1. Y2BiGaS6 (P21/m): r²SCAN+rVV10 shifted to the HSE06 gap static index of refraction (electronic only) 2.52, ion-clamped dielectric constant 6.34, index of refraction n for 589 nm light 2.70, Δn(λ → ∞) 0.122, birefringence at 589 nm 0.145, reciprocal dispersive power 10
2. Mo3YB7 (Pnma): DFT (r2SCAN) yttrium electric field gradient (V_zz) 2.23 ×10²¹ V/m², η_Q(Y) 0.60
3. Ba4Bi3ZnO12 (Im-3m): DFT (r2SCAN) (remark: metallic, and in good metals electrons carry most of the heat) Pugh's ratio B/G 1.75, longitudinal wave speed c_L 5.26 km/s, transverse wave speed c_T 3.00 km/s, v_m 3.33 km/s, Debye temperature (Θ_D) 399 K, amorphous limit of the lattice thermal conductivity 1.0 W/(m K)
4. AlPtDy (Pnma): DFT (r2SCAN) average QTAIM charge of Dy 1.59 e, average QTAIM charge of Pt -3.10 e, average QTAIM charge of Al 1.51 e
5. BiSbTeO6 (P-31c): DFT (r2SCAN) heat of formation -1.2 eV atom⁻¹
6. C7H3Cl2N (C2/m): r²SCAN+rVV10 Pugh's ratio B/G 2.60, longitudinal wave speed c_L 3.22 km/s, transverse wave speed c_T 1.63 km/s, v_m 1.82 km/s, Debye temperature (Θ_D) 232 K, amorphous limit of the lattice thermal conductivity 0.66 W/(m K)
7. Fe2CaSrAs2F2 (P4mm): DFT (r2SCAN) spacing between the uppermost valence band and the next one of like spin 0.83 eV
8. Ba2InSn3 (Fmmm), 119Sn Mössbauer spectrum: DFT (r2SCAN) mean isomer shift δ with respect to CaSnO3 or SnO2 2.14 mm/s
9. C16H24N2NiO14S2 (P-1): r²SCAN+rVV10 μ_0M 0.043 T
10. LiMnInCl6 (P42nm): r²SCAN+U maximum local spin magnetic moment μ_spin within a sphere 4.49 μ_B, energy difference E_non-AM − E_AM between the most stable non-altermagnetic and altermagnetic orders -1.0 meV per magnetic atom
11. Rh2ZnCuLa4O12 (P-1): DFT (r2SCAN) local magnetic moment on Cu 0.77 μ_B
12. Au2PdLa (Pmmn): DFT (r2SCAN) reflectance at 450 nm 40 %, reflectance at 550 nm 43 %, reflectance at 633 nm 48 %, reflectance at 650 nm 50 %